First-principles data

Li₂Rb₂SeS in P4mm, No. 99, superlattice with 1/1 periodicity
functional: DFT (r2SCAN)
electron effective mass: 0.32 m_e

SnHfO₄ in P2₁/c, No. 14
functional: DFT (PBE)
electron effective mass: 0.37 m_e